Formula; Symmetry; Method; Remark; Formation energy [eV per atom]
Li2PbIn; P4/mmm; PBE+D3; -; -0.34
W2SiGe; C2/m; PBEsol; doubtful: it relaxed to a cell whose proportions differ from the given one's by over 8%; 0.27
MoWO6; P4212; PBE; doubtful: it includes the strain energy of another functional's geometry; -2.03
VHfO4; P21/c; WC; doubtful: it includes the strain energy of another functional's geometry; -3.01
CoFeB2; Pmn21; LDA; doubtful: it includes the strain energy of another functional's geometry; -0.45
Ba3GeS4; Pm-3m; PBEsol; -; -1.52
Sn4SSe7; P3m1; LDA; doubtful: it includes the strain energy of another functional's geometry; -0.17
CoNi2Cu; Cmmm; MACE-MPA-0 (machine-learned potential); -; 0.05
GaIn3Se4; I-42m; PBEsol; -; -0.44
SnSi3CGe3; Cm; LDA; doubtful: it includes the strain energy of another functional's geometry; 0.16
Ti3NbSi4; Pmmm; RPBE; doubtful: it includes the strain energy of another functional's geometry; -0.44
K3Mn2Cl7; I4/mmm; r2SCAN; doubtful: it includes the strain energy of another functional's geometry; -1.93